a-Ge–Sb–S (43 at.% Ge, 7 at.% Sb and 50 at.% S) was studied in r2SCAN+rVV10 (remark: a learned potential made the glass), where its ρ equals 3.772 g cm⁻³, its tensile modulus equals 30.5 GPa, its average number of nearest neighbors per atom equals 2.92, its mean bond length ⟨d⟩ equals 2.385 Å and its formation energy relative to the pure elements equals -0.163 eV atom⁻¹.
Co–Fe–B amorphous alloy (42 at.% Co, 34 at.% Fe and 24 at.% B) was studied in r2SCAN meta-GGA (remark: a learned potential made the glass), where its ρ equals 7.780 g cm⁻³, its average number of nearest neighbors per atom equals 12.2, its mean bond length ⟨d⟩ equals 2.420 Å and its formation energy relative to the pure elements equals -0.0113 eV atom⁻¹.